* the reaction CCC* → C2* + C* on Ni/Si-terminated NiSi(111): harmonic transition-state theory on RPBE//rev-vdW-DF2 (remark: the surface itself rearranges; a much lower path may exist) log10 of the backward rate constant in s⁻¹ (300 °C, per site at unit coverages) -3.0
* monoclinic HfO₂ [P2₁/c], interstitial Au: DD-RSH-CAM distance from the Au atom to its nearest neighbour, O (charge +3) 1.95 Å, distance from the Au atom to its nearest neighbour, O (charge +2) 2.07 Å, distance from the Au atom to its nearest neighbour, O (charge +1) 2.06 Å, distance from the Au atom to its nearest neighbour, O (charge -1) 2.20 Å
* amorphous InGaZnO4 of low density (5.24 g/cm³), O atom (neighbours Zn at 1.85 Å (which has 4 O), Zn at 1.96 Å (4 O), In at 2.04 Å (5 O)), defect-free, quenched sample 4, 1 eV broadening, energy scale calibrated to ZnO's measured peak: r²SCAN with half a core hole (remark: not checked against measurements; a learned potential made the glass) peak cross-section of the O K-edge absorption (1st of 3 peaks) 1.07 Mb, peak cross-section of the O K-edge absorption (2nd of 3 peaks) 0.66 Mb, peak cross-section of the O K-edge absorption (3rd of 3 peaks) 0.56 Mb
* gas-phase reaction Sn(tBu)4 → Sn(tBu)3 + tBu: r²SCAN-D4//PBE0-D3(BJ) bond dissociation enthalpy at 298 K 201.1 kJ/mol
* interstitial O in amorphous In-Ga-Zn oxide (In:Ga:Zn = 2:3:1), at a site where it rests at charge 0 as a peroxide ion, with O bonded to Ga at 1.93 Å, Ga at 1.96 Å, and O bonded to Ga at 2.00 Å, Ga at 2.07 Å: HISS (remark: a learned potential made the glass; not checked against measurements, and a related check on crystals missed; one site in one model; includes a lasting rearrangement of the glass) transition level below conduction band (0/-2) 1.30 eV, transition level above valence band (0/-2) 2.34 eV
* the aqueous cleavage of the Si-N bond of Si(OH)2F-NHSiH3 (a cluster model of silicon nitride) by water (helped by H3PO4), 3 further explicit waters, etchant at 1 mol/L, associative path: ωB97M-V/SMD//B3LYP-D4 (remark: this method missed its lab check; in ωB97M-V/SMD it lies below a neighboring minimum, so is no barrier from that side) Gibbs energy of the third transition state relative to the separated reactants (H transfer, 25 °C) 34.8 kJ/mol
* an isolated pair of neutral Cd and Pt atoms, lowest electronic state found, relative to the separate atoms: scalar-relativistic r²SCAN (remark: not checked against measurements; lacks spin-orbit coupling, which matters here) interaction energy (1.1 Å apart) 188.9 eV, interaction energy (1.2 Å apart) 122.3 eV, interaction energy (1.3 Å apart) 78.98 eV, interaction energy (1.4 Å apart) 50.84 eV, interaction energy (1.5 Å apart) 32.38 eV, interaction energy (1.6 Å apart) 20.20 eV
* bare (110) face of tungsten, reaction SiH(NMe2)3 → SiH(NMe2)2* + NMe2* (SiH(NMe2)3 = tris(dimethylamino)silane) at a full inhibitor layer of butanethiol (bound by BuSH → C4H9* + S* + ½ H2; 2.7 per nm²), supercell area of 1.48 nm²: rev-vdW-DF2//r²SCAN+rVV10 (remark: not checked against measurements; the inhibitors move aside, over an unknown barrier) reaction energy (from the separated reactants to the adsorbed products) 0.77 eV
* atomic Cl adsorbed on fluorinated rutile GeO2(110), with 5.6 terminal F and 5.6 bridging F per nm², θ = 0.93 nm⁻²: ωB97M-V//r²SCAN+rVV10 (remark: not checked against measurements; depends on the slab's thickness) adsorption energy (negative if bound) -0.12 eV, adsorption energy (against half a free Cl2 molecule) 1.13 eV
* c-Si, Sn–F complex (Sn_Si–Fᵢ), charge 0, spin 1/2, about Cs symmetry, nucleus: Si with 4 Si at 2.33 to 2.36 Å, 5.42 Å from the atom with the most spin, mean of 2 alike: r²SCAN on HSE06 geometries (remark: this charge is never the stable one; probably depends on the cell's size) net spin on the atom (in its Voronoi cell) 0.019 electrons
* reaction H₂O₂ + GeF₃(OSiH₃) → GeF₃(OOH) + SiH₃(OH) in aqueous solution, non-ionized species at 1 mol·L⁻¹ in pure water, solvent not modeled explicitly: ωB97M-V/SMD//B3LYP-D4 (remark: checked against only a few measurements) Gibbs energy of reaction at 25 °C 28.3 kJ/mol, electronic energy of reaction 29.9 kJ/mol
* non-crystalline Si₃N₄ with 4.3 surface NH₂ and 4.3 surface NH per square nanometer, p-toluidine adsorbed, 1.16 nm² slab cell, gas phase at 10 Pa: transition-state theory on rev-vdW-DF2//r²SCAN+rVV10 (remark: not checked against measurements; one patch of a glass that a learned potential made; the slab has a lower form) log10 of the equilibrium fractional coverage by the intact molecule, ignoring reactions (250 °C) -6.8
* HfO₂/SiO₂ on (001) Si₀.₇₅Ge₀.₂₅ coherently strained to silicon, O atom (bonded to 4 Hf at 2.11 to 2.32 Å; 1.9 Å into the amorphous HfO2 from the SiO2/HfO2 interface nearest the channel's upper face) in a stack: HSE06 ΔSCF (remark: atoms' shifts narrowly missed their lab check; one small model of the interface; the alloy is an ordered stand-in; includes this model's interface dipole) core-level O 1s binding-energy shift (relative to the mean line inside the amorphous SiO2 on the channel's upper face) -1.15 eV
* SiCl4 adsorbed on Ru(0001), with a full layer of H in fcc hollows, coverage 0.99 per nm², intact: RPA@PBEsol//r²SCAN+rVV10 (remark: not checked against measurements) adsorption energy (negative if bound) -0.35 eV
* reaction H₃PO₄ + SiH(OH)₂(NHSiH₃) → SiH₃(NH₂) + P(O)(OH)₂(OSiH(OH)₂) in water, non-ionized species at 1 mol·L⁻¹ in pure water, solvent not modeled explicitly: ωB97M-V/C-PCM//B3LYP-D4 (remark: checked against only a few measurements) Gibbs energy of reaction at 25 °C -35.9 kJ/mol
* single-layer MoS₂ with 5.7 adsorbed F atoms per nm², cell area 1.40 nm²: r²SCAN+rVV10 (remark: a rebuilt layer, which a real surface needn't reach; its electronic state is in doubt) mean Bader charge before the modification (lifted surface S bonded to 1 F of the added atoms) -0.66 e, mean Bader charge after the modification (lifted surface S bonded to 1 F of the added atoms) 0.61 e, mean length of the intact back bonds to Mo before the modification (lifted surface S bonded to 1 F of the added atoms) 2.403 Å, mean length of the intact back bonds to Mo after the modification (lifted surface S bonded to 1 F of the added atoms) 2.675 Å